Computed values

| Crystal | Space group | Theory | Static dielectric constant | expt. |
|---|---|---|---|---|
| cubic SrF2 | Fm-3m | r²SCAN0 | 6 | static permittivity 6.5 (fluorite, 298 K) |